Q: What does GGA-PBEsol give for the (001) face of orthorhombic ZrNiGe (Pnma) (10.9 Å film)?
A: The electron work function is 3.59 eV.

Task: estimate the GGA-PBEsol result for an As dopant on a Se site in a sheet of Sn3S4Se2 (16.7% As) (remark: doubtful).
Answer: electron work function 5.94 eV

Task: estimate the BLYP result for the (110) face of tetragonal V2Pt3Zn (P4/mmm) (3.8 Å film).
Answer: electron work function 4.25 eV

Task: estimate the r²SCAN result for the (100) face of tetragonal URu2Si2 (I4/mmm) (4.1 Å film) (remark: not the ground state; doubtful: this method may have relaxed the cell to another structure than the given one).
Answer: electron work function 4.63 eV

Task: estimate the HSE result for the (010) surface of Y3GeTe2 (C2/m) (19.0 Å film).
Answer: electron work function 3.34 eV

Q: What does GGA-PBEsol give for the (100) face of tetragonal Ti3CN2 (P4/nmm) (9.0 Å film)?
A: The electron work function is 3.44 eV.

Q: What does HSE give for a film with its surfaces parallel to the (100) planes of BaFeSi3 (about 8 Å thick (on the ordered crystal's own axes), with Cu for the outermost Fe)?
A: The electron work function is 3.27 eV.

Q: What does rev-vdW-DF2 give for a film with its surfaces parallel to the (100) planes of NiAu5 (about 13 Å thick ({100} on the underlying tetragonal axes), with Ag for the outermost Au)?
A: The electron work function is 4.67 eV.

Q: What does r²SCAN give for the (0001) face of rhombohedral Ti3In2 (R-3m) (9.8 Å film) (remark: doubtful)?
A: The electron work function is 3.33 eV.

Q: What does vdW-DF-cx give for the (11-20) surface of BaPtZnIn (R3m) (9.0 Å film)?
A: The electron work function is 3.28 eV.

Task: estimate the HSE result for the (100) face of tetragonal Zr8Au (I4/mmm) (9.6 Å film).
Answer: electron work function 3.41 eV

Q: What does r²SCAN+D4+SOC give for the (110) face of cubic MgLaCuZn (F-43m) (9.7 Å film)?
A: The electron work function is 2.94 eV.

Task: estimate the LDA+SOC result for a film with its surfaces parallel to the (100) planes of Mg2LaZn2 (about 9 Å thick (on the ordered crystal's own axes)).
Answer: electron work function 3.54 eV

Task: estimate the HSE12s result for a film with its surfaces parallel to the (0001) planes of TaRh3 (about 11 Å thick).
Answer: electron work function 4.71 eV

Q: What does DFT-LDA give for the (110) face of tetragonal Sc4ZrRu5 (P4/mmm) (6.8 Å film)?
A: The electron work function is 4.06 eV.

Task: estimate the SCAN result for the (001) face of monoclinic IrSbAs (P2_1/c) (14.7 Å film).
Answer: electron work function 4.77 eV

Task: estimate the GGA-PBEsol result for the (110) face of tetragonal MoNi2Cu (P4/mmm) (3.7 Å film).
Answer: electron work function 4.81 eV

Q: What does r²SCAN give for the (010) face of orthorhombic Nb2TiVO8 (Imm2) (10.0 Å film) (remark: doubtful: a label or description may not fit the structure that was computed)?
A: The electron work function is 4.69 eV.

Q: What does DFT-LDA give for the (0001) face of hexagonal WPt3 (P6_3/mmc) (9.2 Å film)?
A: The electron work function is 5.53 eV.

Task: estimate the HISS result for the (110) face of tetragonal ZrCd (P4/nmm) (8.7 Å film).
Answer: electron work function 3.64 eV

Task: estimate the r²SCAN result for the (110) surface of NbRhCuIn (F-43m) (4.4 Å film).
Answer: electron work function 4.31 eV

Task: estimate the r²SCAN+SOC result for the (101) face of tetragonal CaSc2Pt3 (P4/mmm) (12.4 Å film).
Answer: electron work function 3.45 eV

Task: estimate the PBEsol+SOC result for the (0001) face of rhombohedral NbCo2Ni (R-3m) (6.2 Å film).
Answer: electron work function 4.93 eV

Task: estimate the SCAN+rVV10 result for a film with its surfaces parallel to the (10-10) planes of Pd6InBi2 (about 13 Å thick (on the ordered crystal's own axes), with Ag for the outermost Pd).
Answer: electron work function 4.41 eV